Calculated properties

We ran r2SCAN molecular dynamics on the W primary knock-on atom (PKA) in Se2W (2H polytype, 6-fold Se-coordinated, 150-atom supercell at 0 K, r2SCAN+rVV10 lattice constants, recoil ~3° off a bond axis, pointing away from that neighbour, 42° from the nearest bond direction, 47° from the c axis, impact parameter 1.4 Å to the Se atom 3.9 Å ahead, single trajectory at a 24.8 eV recoil) and found that its ΔE_pot at 9.71 fs (relative to the pristine crystal) is 2.74 eV, its ΔE_pot at 14.47 fs (relative to the pristine crystal) is 5.44 eV, its ΔE_pot at 19.65 fs (relative to the pristine crystal) is 7.91 eV, its ΔE_pot at 28.6 fs (relative to the pristine crystal) is 8.57 eV, its ΔE_pot at 42.31 fs (relative to the pristine crystal) is 8.50 eV and its ΔE_pot at 64.35 fs (relative to the pristine crystal) is 14.32 eV.

We ran r2SCAN molecular dynamics on the O primary knock-on atom (PKA) in GaInO4Zn (layered, Ga/Zn ordering, b < a < c, PKA with 1 Ga and 3 In nearest neighbours, 182 atoms at 0 K, fired in the [-0.93 1 -0.13] direction, 51° from the closest bond, track passing 0.7 Å from the O atom 3.3 Å ahead, one simulation of a 20.6 eV kick) (remark: may be off, as a trajectory didn't conserve energy well) and found that its ΔE_pot at 2.85 fs (relative to the pristine crystal) is 0.83 eV, its ΔE_pot at 4.28 fs (relative to the pristine crystal) is 1.76 eV, its ΔE_pot at 5.73 fs (relative to the pristine crystal) is 2.90 eV, its ΔE_pot at 8.73 fs (relative to the pristine crystal) is 5.15 eV, its ΔE_pot at 12.78 fs (relative to the pristine crystal) is 7.22 eV and its ΔE_pot at 19.1 fs (relative to the pristine crystal) is 10.96 eV.

We ran HSE06 on r2SCAN geometries on the Ga primary knock-on atom (PKA) in GaSb (space group F-43m) (PKA bonded to 4 Sb, 144-atom supercell, T = 0 K, recoil about 3° off [100] and 53° from the direction to a bonded neighbor, impact parameter 2.0 Å with the Sb atom 4.7 Å ahead, single trajectory at a PKA energy of 13.1 eV) (remark: not checked against measurements) and found that its maximum potential energy along the trajectory relative to the perfect crystal is 11.84 eV.

When a recoiling N atom in GaN (space group P63mc) (wurtzite structure, bonded to 4 Ga, 192-atom cell at 0 K, kicked about 3° off [10-10], 59° from pointing at a bonded neighbour, on a line that passes 0.5 Å from the Ga atom 3.7 Å ahead, one trajectory after a recoil of 20.6 eV) is calculated with RPBE on r2SCAN geometries (remark: not checked against measurements), the maximum potential energy along the trajectory relative to the perfect crystal is 15.99 eV.

When the Al primary knock-on atom (PKA) in AlSb (space group F-43m) (PKA coordinated by 4 Sb, 144-atom supercell, 0 K, recoil about 3° off [110] and 38° from the direction to a bonded neighbor, impact parameter 0.2 Å with the Al atom 4.4 Å ahead, single trajectory, PKA energy 11.9 eV) is calculated with RPBE on r2SCAN geometries (remark: not checked against measurements), the maximum potential energy along the trajectory relative to the perfect crystal is 8.71 eV.